According to r²SCAN, a neutral V vacancy in Ta9VO25 [I-4] (V-rich) has an E$_f$ of 13.1 eV.
According to DD-RSH-CAM, the point defect Sr$_\text{Rb}$ in rock-salt RbH [Fm$\bar{3}$m, No. 225] has a trap level E$_t$ − E$_v$ (+/0) of 5.61 eV and a trap depth E$_c$ − E$_t$ (+/0) of 0.13 eV.
According to r²SCAN+rVV10 with HSE06 band edges, interstitial H in InS [R3m] has a 0–0 transition energy for electron capture starting from charge state 0 of 0.96 eV, a Franck–Condon relaxation energy on electron trapping by the 0 charge state of 0.28 eV, a mean phonon energy ħω for electron capture at q = 0 of 40 meV, a lower bound on the Huang–Rhys factor S for electron capture in charge state 0 of 7.0, a classical activation energy for non-radiative electron capture by a centre of charge 0 of 0.41 eV and a PL peak position for radiative electron capture by the 0 charge state of 0.68 eV.
According to r²SCAN with HSE06 band edges, the point defect Se$_\text{i}$ in calcium gallium selenide CaGa$_2$Se$_4$ [Fddd, No. 70] has a trap level E$_t$ − E$_v$ (2+/0) of 0.82 eV, a trap depth E$_c$ − E$_t$ (2+/0) of 2.21 eV, a trap level E$_t$ − E$_v$ (0/2-) of 1.84 eV and a trap depth E$_c$ − E$_t$ (0/2-) of 1.19 eV.